Si dangling bond (three C back bonds) near the interface of SiO2 with the polar faces of 4H-SiC, 0.8 Å into the 4H-SiC from interface 1, the Si face, (0001), of 4H-SiC against SiO2, total charge +1, reaction: Si-H + H in a bond of the channel → bare Si + H2
functional: HISS
remark: one path at one site in one model; the H2 is bound to the site; an end point may not be fully relaxed; the same calculation in HSE06 missed its lab check
forward reaction barrier: 0.65 eV
activation energy of the reverse reaction: 0.98 eV
ΔE_rxn: -0.33 eV

a Si dangling bond (backed by two O and one Si) near the interface of SiO2 on Si(001) (model 2), 0.9 Å into the amorphous SiO2 from interface 1, total charge 0, reaction: Si-H + H′2 → Si-H′ + HH′
functional: r2SCAN+rVV10
remark: one path at one site in one model; the same calculation in HSE06 missed its lab check
forward reaction barrier: 2.23 eV
activation energy of the reverse reaction: 2.34 eV
ΔE_rxn: -0.11 eV